DFT results

bcc Mo Σ17(530)/[001] symmetric tilt GB with Sc solute atoms, 1.15 solute atoms per nm²; PBEsol (remark: the same calculation in r2SCAN missed its lab check); segregation energy from its most stable site in bulk Mo (negative if bound) (most stable site): -0.39 eV
Al diffusion along the coincidence interface of Mo(110) with β-Si3N4(0001), matched at 15:2 surface cells, rotated by 19.5°, Si3N4 strained by 3.6% and 1.5%; r2SCAN (remark: this method missed its lab check; an idealized interface); segregation energy from its most stable site in bulk Mo (negative if bound): -0.30 eV
B diffusion along the coincidence interface of Mo(001) with TiN(001), matched at 8:9 surface cells, rotated by 45°, TiN strained by -0.7% and -0.7%; PBEsol (remark: the same calculation in r2SCAN missed its lab check; an idealized interface); segregation energy from its most stable site in bulk Mo (negative if bound): -2.90 eV
Cl interface diffusion at the Mo(110) ∥ TaN(0001) CSL interface (WC-type TaN, Ta termination), matched at 15:14 surface cells, rotated by 0.4°, TaN strained by 1.4% and -0.7%; RPBE (remark: the same calculation in r2SCAN missed its lab check; an idealized interface); segregation energy from its most stable site in bulk Mo (negative if bound): -0.43 eV